DFT results

cubic double perovskite strontium aluminum niobate by WC => calculated widest gap near the Fermi level 2.937 eV, calculated gap between filled and empty levels 2.937 eV
triclinic Ga8TeSe3S4 (P1, No. 1), phosphorus-for-selenium substitution (P_{Se}) (site 2 of 3), 1 in 6 by mBEEF => calculated widest gap near the Fermi level 1.344 eV, calculated gap between filled and empty levels 0.000 eV